{"compound": "the reaction MoOCl* → MoCl* + O* on Mo(111)", "method": "RPBE//rev-vdW-DF2", "remark": "this method puts whole depositions too far uphill", "surface reaction energy ΔE, each adsorbate in its own cell [eV]": 0.21}
{"compound": "SiCl₂(ads) → SiCl(ads) + Cl(ads) on the W(110) surface", "method": "r²SCAN+rVV10//rev-vdW-DF2", "remark": "not checked against measurements", "surface reaction energy ΔE, each adsorbate in its own cell [eV]": -1.49}
{"compound": "MoI₂_ads → MoI_ads + I_ads on silicon-terminated Mo₃Si(110)", "method": "RPBE//rev-vdW-DF2", "remark": "this method puts whole depositions too far uphill", "surface reaction energy ΔE, each adsorbate in its own cell [eV]": 0.22}
{"compound": "(CH₃)₂NNH₂(ads) → CH₃N(CH₂)NH₂(ads) + H(ads) on the Ru(0001) surface", "method": "rev-vdW-DF2", "remark": "not checked against measurements", "surface reaction energy ΔE, each adsorbate in its own cell [eV]": -0.50}
{"compound": "the reaction CH2C(CH)CCH* → CH2C(C)CCH* + H* on Ru/Si-terminated CsCl-type RuSi(110)", "method": "rev-vdW-DF2", "remark": "not checked against measurements", "surface reaction energy ΔE, each adsorbate in its own cell [eV]": 0.64}
{"compound": "the reaction cyclo[C(CCH)CCHCHCH]* + O* → cyclo[C(CCH)CCCHCH]* + OH* on Ir(211)", "method": "optB88-vdW//rev-vdW-DF2", "remark": "not checked against measurements", "surface reaction energy ΔE, each adsorbate in its own cell [eV]": 0.62}
{"compound": "reaction Al(acac)(CH3)2* → Al(CH3)2* + acac* on Al-terminated RuAl(100)", "system": "acac: acetylacetonate", "method": "rev-vdW-DF2", "remark": "this method puts whole depositions too far uphill", "surface reaction energy ΔE, each adsorbate in its own cell [eV]": 1.66}
{"compound": "decomposition of the HCl adsorbate to Cl and H adatoms on aluminum-terminated Al₃Ti(110)", "method": "r²SCAN+rVV10//rev-vdW-DF2", "remark": "not checked against measurements", "surface reaction energy ΔE, each adsorbate in its own cell [eV]": -1.41}